Computed values

We ran r²SCAN on an O atom (bonded to 3 In and 1 Ga; 3.75 Å from the defect) at interstitial H (charge -1; as a hydroxyl; nearest metals Zn at 2.4 Å, Ga at 2.4 Å, Zn at 2.7 Å, In at 3.1 Å and In at 3.3 Å) in amorphous InGaZnO4 (remark: such values missed their lab check; a learned potential made the glass; metals trap two of the electrons, and in HSE06 such forms are almost never as stable as charge +1; includes a lasting rearrangement of the glass) and found that its NQCC C_Q for ¹⁷O is 4.33 MHz and its quadrupolar asymmetry is 0.57.